According to r²SCAN, Y4ZrN5 in C2/m (spin-orbit: if heavy) has an Allen-Dynes logarithmic average frequency ω_ln (r2SCAN, any SOC correction included) of 38.1 meV and a r2SCAN λ⟨ω²⟩ with spin-orbit correction where applied of 599 meV².